Simulation summary

VWIr6 (space group P4/mmm) was studied in r2SCAN, where its field gradient Vzz (V) equals -0.16 ×10²¹ V/m², its field gradient's asymmetry (V) equals 0.00, its quadrupole coupling size (V) equals 0.203 MHz, its highest NQR line (V) equals 0.044 MHz, its field gradient Vzz (W) equals 0.72 ×10²¹ V/m² and its field gradient's asymmetry (W) equals 0.00. Zn5Ga6 (space group C2/m) was studied in r2SCAN, where its formation energy equals 0.09 eV/atom.